Computed values

When Ag2Ba4O [P21/m, no. 11] is calculated with HSE, the calculated bandgap is 0.00 eV.

When the (100) surface plane of AcNaPb2S4 [I4/mmm, no. 139] (11.8-Å-thick slab) is calculated with r²SCAN, the calculated bandgap is 2.03 eV.